Computed values

hexagonal gallium nitride, Ni$_\text{Ga}$, charge -1, spin 1, about C1 symmetry, nucleus: Ga with 4 N at 1.90 to 1.96 Å, 3.17 Å from the atom with the most spin by hybrid DFT (HSE06) => nuclear quadrupole coupling constant (NQCC) of gallium-69 -12.7 MHz, quadrupolar asymmetry parameter η$_Q$ 0.20, atomic spin population (Voronoi partitioning) 0.002 electrons, s contribution to the site's PAW-sphere spin magnetisation 0.001 electrons, N$_p$↑ − N$_p$↓ in the atom's PAW sphere 0.002 electrons, atomic d spin population ρ$_d$ (PAW sphere) 0.001 electrons